First-principles data

formula	symmetry	case	method	remark	result
dissociation of adsorbed SiH(CH3)2 into adsorbed Si(CH3)2 and H on Ru(0001)	-	-	r2SCAN+rVV10//rev-vdW-DF2	not checked against measurements	reaction energy for separately adsorbed reactants and products -0.04 eV
amorphous HfO2	-	reaction Hf-O + NH3 → Hf-NH2 + H-O of one molecule with one Hf-O bond, at the bond with the lowest transition state found	PBE0-D3(BJ) on r2SCAN+rVV10 geometries	barely checked against measurements; a learned potential made the glass; probably about 0.2 eV too low, to judge by coupled cluster on molecules; the search is unsure in glasses with a metal; the attacked bond doesn't fully break; includes the molecule's move from another atom, where it may react more easily	barrier height from the molecule's lowest-energy configuration adjacent to the bond 0.71 eV
methylated a-SiO2 (SiOCH model) with 2.8 Si-CH3 and 1.4 OH per nm²	-	1,2-ethanedithiol adsorbed, supercell area of 1.45 nm²	rev-vdW-DF2//r2SCAN+rVV10	not checked against measurements; one patch of a glass that a learned potential made; the slab may have a lower form	molecular adsorption energy (negative if bound) -0.78 eV
clean amorphous InGaZnO4 surface	-	N atom (in C9H17N2Zr; bonded to 2 C and Zr, and to Zn of the surface; one of 2 alike) of reacted ZrCp(NMe2)3 (split into C9H17N2Zr (on O and Zn) and C2H6N (on Ga)), adsorbed at a surface density of 0.86 × 10¹⁴ per cm²	r2SCAN ΔSCF on r2SCAN+rVV10 geometries	not checked against measurements; one small patch, and a learned potential made the glass; other products may be lower	ΔBE(N 1s) relative to N bound to 2 C and Zr in CpZr(NMe2)3 vapor 1.75 eV; initial-state part of the N 1s shift (relative to N bonded to 2 C and Zr in gaseous ZrCp(NMe2)3) 2.76 eV; final-state (screening) part of the N 1s shift (relative to N bonded to 2 C and Zr in gaseous ZrCp(NMe2)3) -1.01 eV
otherwise H-terminated Si(110)	-	band of the Si-H stretch of SiH bonded to Ge and two Si (one mode per cell) at the reacting site after the step SiH2Cl* → SiH* + HCl(g) (at two bonded surface atoms (Ge-SiH2Cl and Ge-H)), simulation cell of 1.3 nm²	rev-vdW-DF2	the product may have lower forms	harmonic wavenumber 2064 1/cm
Pt	Fm-3m	O migration by the interstitial mechanism, under 1 bar each of H2O and H2, as if the solution stayed dilute and no compound formed	RPBE + harmonic transition-state theory on rescaled r2SCAN geometries and vibrations	the same calculation in r2SCAN missed its lab check on diffusivities; run without spin, though r2SCAN would give the crystal moments	common logarithm of the permeability coefficient in atoms per metre per second at 100 °C -52.5; common logarithm of the permeability coefficient in atoms per metre per second at 400 °C -19.7; common logarithm of the permeability coefficient in atoms per metre per second at 800 °C -4.4